Simulation summary

crystal; symmetry; case; functional; result
triclinic C14H18Br2At2N2; #2; -0.75% [100] uniaxial strain; r2SCAN; distance from N to its farthest first-shell neighbor 1.354 angstrom
monoclinic SbNSe; #14; +2% isotropic strain within the (001) plane; rev-vdW-DF2; "distance from N to its farthest first-shell neighbor 1.113 angstrom; strain perpendicular to the (001) plane -1.156 %"
triclinic C4H5N3O2; #1; +3% [100] uniaxial strain; HSE06+D3; distance from N to its farthest first-shell neighbor 1.450 angstrom
orthorhombic LaTiNO2; #24; +3% isotropic strain within the (001) plane; r2SCAN; "distance from N to its farthest first-shell neighbor 1.972 angstrom; strain perpendicular to the (001) plane -1.862 %"
C3H5N9; P-1; +2% biaxial strain in the (001) plane; HSE06+D3; "distance from N to its farthest first-shell neighbor 1.438 angstrom; strain perpendicular to the (001) plane -1.731 %"
C8H10N2O3; Cc; -; r²SCAN+D3(BJ); distance from N to its farthest first-shell neighbor 1.358 angstrom
ZrGeSiN4; Imma; +0.5% biaxial strain in the (001) plane; r2SCAN; "distance from N to its farthest first-shell neighbor 2.181 angstrom; strain perpendicular to the (001) plane -0.483 %"
C14H18Ag2Cl4N2; C2/m; +3% biaxial strain in the (001) plane; HSE06+D3; "distance from N to its farthest first-shell neighbor 1.347 angstrom; strain perpendicular to the (001) plane -1.199 %"